{"compound": "Ga2STe", "space_group": "P-3m1, No. 164", "system": "-1.6% uniaxial strain along [1-100]", "method": "BEEF-vdW", "calculated VBM–CBM gap [eV]": 0.00}
{"compound": "Cd5Se5TeZn", "space_group": "P3, No. 143", "method": "mBJ", "calculated VBM–CBM gap [eV]": 1.87}